formula  case  theory  remark  ΔE, separated reactants → adsorbed products [eV]
amorphous HfO2 surface with an OH density of 6.7 nm⁻²  reaction [C2H2N3]* + HfCp(NMe2)3 → NMe2* + [C2H2N3]Hf(C5H5)(NMe2)2* (HfCp(NMe2)3 = (cyclopentadienyl)tris(dimethylamido)hafnium) at a full inhibitor layer of 1,2,4-triazole (bound by triazole + OH* → C2H2N3* + H2O; 4.2 per nm²), supercell area of 1.19 nm²  optB88-vdW//r²SCAN+rVV10  not checked against measurements; one patch of a glass that a learned potential made  -0.73